compound  symmetry  case  method  remark  substitution energy [eV]
monoclinic ordered Sn<sub>0.5</sub>Ge<sub>0.5</sub>Se<sub>0.5</sub>Te<sub>0.5</sub>  #8  substitutional phosphorus on the selenium site, 1 of 9 replaced  GGA-PBEsol  doubtful  0.82
Sr3PdP4  Immm  Na substituting for Sr (8-fold site), 1 in 12  optB88-vdW  doubtful: it includes the strain energy of another functional's geometry  2.08
monoclinic SnPSe<sub>3</sub>  #14  substitutional gallium on the tin site, 1 of 8 replaced  DFT-LDA  -  0.70
cubic V<sub>6</sub>FeIr  #200  substitutional aluminum on the iron site, 1 of 4 replaced  DFT-LDA  doubtful: it includes the strain energy of another functional's geometry  0.29
tetragonal Mg<sub>2</sub>AgInS<sub>4</sub>  #121  substitutional antimony on the magnesium site, 1 of 10 replaced  r²SCAN+rVV10  -  5.21
In2GaP2As  P-3m1  Sn substituting for As, 1 in 4  PBEsol+D3(BJ)  doubtful: it includes the strain energy of another functional's geometry  0.23
beta1-Ni<sub>3</sub>Si  -  substitutional bismuth on the silicon site, 1 of 8 replaced  r²SCAN  -  3.26
MgO2  Pa-3  Na substituting for Mg, 1 in 16  GGA-PBEsol  -  3.96
hexagonal SrCaNI  #187  substitutional bromine on the iodine site (next to 6 Ca), 1 of 8 replaced  SevenNet-0+D3(BJ) (machine-learned potential)  -  -0.59
MnP-type WP  Pnma  Ag substituting for W, 1 in 16  GGA-PBEsol  -  2.21
δ′-NbN  -  substitutional rhodium on the niobium site, 1 of 18 replaced  MACE-MPA-0 (machine-learned potential)  -  3.94
Au13In3  P-6m2  Cd substituting for In (site 1 of 2), 1 in 6  MACE-MPA-0 (machine-learned potential)  -  -0.07